Computed values

- intermetallic BaZn2Al4Ga (Immm, no. 71): PET-MAD-S 1.6 (machine-learned potential) bulk modulus B0 61 GPa
- hafnium indium nitride Hf4InN (P2/m, no. 10): GGA-PBEsol bulk modulus B0 138 GPa
- TaTiPtAl3 (P63mc): EAM (force field) (remark: doubtful: it relaxed to a cell whose proportions differ from the given one's by over 8%) bulk modulus B0 117 GPa
- nickel indium carbide Ni6In2C (Fm-3m, no. 225): GGA-PBEsol bulk modulus B0 186 GPa
- HfScAl3 (C2): PET-OMat-S (machine-learned potential) bulk modulus B0 93 GPa
- potassium sodium yttrium chloride K2NaYCl6 (R-3, no. 148): GGA-PBEsol bulk modulus B0 18 GPa
- SrCaZn2Si2 (P-3m1): GGA-PBEsol bulk modulus B0 57 GPa
- SnPbGeBr6 (P312, no. 149): rev-vdW-DF2 bulk modulus B0 16 GPa
- Cs2NbBr2I4 (C2/m, no. 12): PET-OMat-S (machine-learned potential) bulk modulus B0 6 GPa
- MgIn2Se2Te2 (C2, no. 5): HSE bulk modulus B0 26 GPa
- vanadium molybdenum carbide V2Mo2C3 (C2/m, no. 12): PET-MAD-S 1.6 (machine-learned potential) bulk modulus B0 238 GPa
- Hg4Zn5CdS6Te4 (Cm, no. 8): Stillinger-Weber (force field) bulk modulus B0 72 GPa